DFT results

1. Al (fcc)/CoSi (B20) interface in the (111)/(001) orientation, written bottom/top, 15:5 surface unit cells matched, mismatch strain up to 3%, each crystal twisted by 3° from the previous one (close-packed rows): PBEsol + Landauer transport (remark: the same calculation in r2SCAN missed its lab check on sharp joins of pure metals; an idealized interface; sensitive to the cell, as the crystal has few channels) RA 16.8 fΩ m², ⟨R⟩ for electrons impinging from the bottom Al lead 97.2 %, R̄ for electrons incident from the upper CoSi 48.4 %, G/A (Landauer) 0.04320 ×10¹⁵ S/m²
2. the L10 TiAl(101) / 7.2 O atoms per nm² / L10 TiAl(101) junction, listed from the bottom up, close-packed rows parallel, the two leads aligned: PBEsol + Landauer transport (remark: the same calculation in r2SCAN missed its lab check on sharp joins of pure metals; an idealized interface; its magnetic state is unsure) RA 1.96 fΩ m², electron reflection coefficient R (mean) 63.0 %, G/A (Landauer) 0.3216 ×10¹⁵ S/m²
3. N-terminated rock-salt TaN(111) / Si-terminated fluorite CoSi2(111) junction, written bottom/top, 13:9 surface unit cells matched, mismatch strain up to 0.3%, each crystal twisted by 14° from the previous one (close-packed rows): PBEsol + Landauer transport (remark: the same calculation in r2SCAN missed its lab check on sharp joins of pure metals; an idealized interface; a form of nearly equal energy has another resistance; a layer is distorted or partly rebuilt; this functional has a lower form) RA 7.21 fΩ m², mean electron reflection probability 1 − ⟨T⟩, incident from the bottom TaN lead 92.6 %, R̄ for electrons incident from the upper CoSi$_2$ 85.4 %, G/A (Landauer) 0.1235 ×10¹⁵ S/m²
4. N-terminated rock-salt TaN(111) / CsCl-type RuAl(110) junction, written bottom/top, 12:8 surface unit cells matched, mismatch strain up to 2.2%, each crystal twisted by 8° from the previous one (close-packed rows): r2SCAN + Landauer transport (remark: this method missed its lab check on sharp joins of pure metals; an idealized interface; a layer is distorted or partly rebuilt; it has moments that may be an artifact) RA 10.5 fΩ m², R̄ for electrons incident from the upper RuAl 93.4 %, G/A (Landauer) 0.08969 ×10¹⁵ S/m²